Computed values

With PET-MAD-S 1.6 (machine-learned potential), we obtain for a neutral La-site vacancy (V_La) in LaRuSi in P4/nmm (relative to the pure elements, supercell of 24 atoms) an E_form of 2.76 eV.
With DFT-r2SCAN, we obtain for a neutral Cu vacancy (16-fold site) in LuCu5 in F-43m (24-atom cell, Cu-rich) an E_form of 1.19 eV.
Calculations on neutral interstitial S (S_i) in ordered CdS0.2Te0.8 in Cm (relative to the pure elements, supercell of 30 atoms) with DFT-r2SCAN yield an E_form of 0.53 eV.
With DFT (LDA), we obtain for neutral antisite Te on the Se sublattice (Te_Se) in Cd2Zn2SeTe3 in Pmm2 (relative to the pure elements, supercell of 32 atoms) (remark: doubtful: it includes the strain energy of another functional's geometry) an E_form of 0.17 eV.
With SevenNet-l3i5 (machine-learned potential), we obtain for a neutral B vacancy (site 1 of 2) in MgScB4 in Pmmm (24-atom cell, from the pure elements) an E_form of 2.45 eV.
Calculations on neutral antisite Si on the Zn sublattice (Si_Zn) in ZnSiO3 (zinc metasilicate) in R32 (relative to the pure elements, supercell of 40 atoms) with DFT-PBE (remark: doubtful: it includes the strain energy of another functional's geometry) yield an E_form of 2.05 eV.
With PBE+D3(BJ), we obtain for neutral interstitial Sb (Sb_i) in ordered Sb2Se0.5Te2.5 in P-1 (relative to the pure elements, supercell of 30 atoms) (remark: doubtful) an E_form of 2.29 eV.
With DFT-r2SCAN, we obtain for a neutral Al vacancy (site 1 of 2) in Al2TaVO8 in Cm (36-atom cell, from the pure elements) (remark: doubtful: it includes the strain energy of another functional's geometry) an E_form of 13.44 eV.
Calculations on a neutral Al vacancy in Al4P2AsSb in P-42m (32-atom cell, from the pure elements) with PW91 (remark: doubtful: it includes the strain energy of another functional's geometry) yield an E_form of 3.52 eV.
With SCAN, we obtain for neutral antisite Sn on the Te sublattice (Sn_Te) (site 2 of 2) in Sn2SSeTe2 in P3m1 (relative to the pure elements, supercell of 24 atoms) (remark: doubtful: it includes the strain energy of another functional's geometry) an E_form of 0.00 eV.
With PET-OMAD-S (machine-learned potential), we obtain for neutral antisite Ge on the W sublattice (Ge_W) (next to 2 Ge and 8 Si) in NbW2GeSi5 in Cm (relative to the pure elements, supercell of 27 atoms) an E_form of 3.91 eV.
Calculations on a neutral Sn-site vacancy (V_Sn) (site 1 of 4) in ordered SnS0.25Se1.75 in Pm (relative to the pure elements, supercell of 24 atoms) with r²SCAN+rVV10 (remark: doubtful: it includes the strain energy of another functional's geometry) yield an E_form of 3.10 eV.
With DFT-PBEsol, we obtain for a neutral O-site vacancy (V_O) (next to 1 Pb and 2 Ti) in PbTi3O8 in Cmmm (relative to the pure elements, supercell of 24 atoms) an E_form of 1.58 eV.
With DFT-PBEsol, we obtain for a neutral O-site vacancy (V_O) (next to 2 Al, 1 In and 1 Mg) in MgInAlO4 in Imma (relative to the pure elements, supercell of 28 atoms) an E_form of 5.14 eV.
Calculations on a neutral Cu vacancy in delafossite LaCuO2 in R-3m (32-atom cell, from the pure elements) with DFT-PBEsol yield an E_form of 1.54 eV.
With PET-OMat-S+D3(BJ) (machine-learned potential), we obtain for a neutral As-site vacancy (V_As) in Li4ZnCd3As4 in P-43m (relative to the pure elements, supercell of 24 atoms) an E_form of 2.24 eV.
With DFT (LDA), we obtain for neutral antisite Se on the W sublattice (Se_W) in 2H-tungsten diselenide (in the tungsten-rich limit, using a cell of 24 atoms) (remark: doubtful: it includes the strain energy of another functional's geometry) an E_form of 5.69 eV.
Calculations on neutral interstitial Al (Al_i) in InGa2AlSb4 in Pmm2 (32-atom supercell at -2.25% (100) epitaxial strain ({100} in tetragonal indexing), pure-element chemical potentials) with PET-OMat-S (machine-learned potential) yield an E_form of 1.84 eV.
With r²SCAN+rVV10, we obtain for a neutral H interstitial in YNbO4 in P2/c (24-atom cell, from the pure elements) (remark: doubtful: it includes the strain energy of another functional's geometry) an E_form of 1.87 eV.
Calculations on neutral interstitial S (S_i) in CuRh2S4 in I4_1/amd (relative to the pure elements, supercell of 28 atoms) with DFT-PBEsol yield an E_form of 2.01 eV.
With DFT-PBEsol, we obtain for a neutral O interstitial (O_i) in Al3PAs2 in P3m1 (relative to the pure elements, supercell of 36 atoms) (remark: doubtful: it includes the strain energy of another functional's geometry) an E_form of -1.75 eV.
Calculations on a neutral Al-site vacancy (V_Al) (12-fold site) in LuThAl6 in P-6m2 (relative to the pure elements, supercell of 24 atoms) with DFT-PBEsol yield an E_form of 1.77 eV.
Calculations on neutral antisite Sn on the Pb sublattice (Sn_Pb) (next to 4 S and 2 Se) in Pb2Sn4S3Se3 in Pm (relative to the pure elements, supercell of 24 atoms) with PET-OMat-S (machine-learned potential) yield an E_form of 0.23 eV.
With DFT-r2SCAN, we obtain for a neutral Ba vacancy in Ba2ZnGe2O7 in P-421m (24-atom cell, from the pure elements) an E_form of 10.76 eV.